First-principles data

compound; space group; method; X-ray absorption cross section at the first maximum of the phosphorus K edge from the Bethe–Salpeter equation [Mb]
phosphorus trifluoride; #8; the Bethe-Salpeter equation for an X-ray absorption spectrum (on r2SCAN's bands); 1.25
enargite-type copper thiophosphate; -; the Bethe-Salpeter equation for an X-ray absorption spectrum (on r2SCAN's bands); 0.96
SiPF7; #1; the Bethe-Salpeter equation for an X-ray absorption spectrum (on r2SCAN's bands); 1.25